Calculated properties

trigonal TiTeS [P3m1] by r2SCAN+rVV10 => energy per unit area required to peel a layer from the bulk 20.6 meV/Å^2
BaMo3O10 [P21/c] by an optimally tuned hybrid (PBE-based, with a spin-orbit correction) => theoretical E_g^dir − E_g (optimally tuned hybrid) 0.04 eV
Ge2Te3 [C2/m] by HSE => theoretical minimum direct band gap 1.43 eV
hexagonal IrFe₃Nb₂ [P6₃/mmc] by r²SCAN => K_0 197 GPa
diindium pentatelluride(I) [Cc], selenium interstitial defect (Seᵢ) by the study of a defect (r2SCAN+rVV10, against HSE06's band edges) => formation energy of the defect with the Fermi level at mid-gap, under growth conditions that favour it 1.05 eV, formation energy of the interstitial with the Fermi level at midgap, referenced to the pure element 0.64 eV
tetragonal GaAu₈ [I4/mmm] by r²SCAN => atomic volume 17.4 Å^3/atom
monoclinic InPd₂Sr₂ [C2/c] by r2SCAN+rVV10 (remark: metallic, and in good metals electrons carry most of the heat) => κ_e at 300 K (Wiedemann–Franz, r2SCAN) 27.00 W/m·K, average sound velocity v_m 2.16 km/s, maximum speed of sound in any direction 4.15 km/s, slowest speed of sound in any crystal direction 1.73 km/s, characteristic acoustic impedance of the polycrystalline material 24.5 MRayl, amorphous limit of the lattice thermal conductivity at 300 K from the Cahill model 0.47 W/m·K
orthorhombic ZnPtSr [Cmcm], (112) facet by r²SCAN => surface energy 0.77 J m-2